Simulation summary

Within PBEsol ΔSCF on r2SCAN+rVV10 geometries, a C atom (in C6H18HfMgN3O; bonded to 3 H and N; one of 6 alike) of the adsorbed product of the step Mg-O-H* + Hf(NMe2)4 → Mg-O-Hf(NMe2)3* + HNMe2 (earlier: MgCp2 binds at O-H and loses Cp as CpH, then H2O replaces the grafted group's Cp with OH, releasing CpH) on α-cristobalite SiO₂ (101) with silanol number αOH = 4.9 nm⁻² (single silanols) (adsorbed at a surface density of 0.61 × 10¹⁴ per cm²) (remark: not checked against measurements; the product may have lower forms) is found to have a C 1s core-level shift with respect to C bound to 3 H and N in gas-phase Hf(NMe2)4 of 0.43 eV.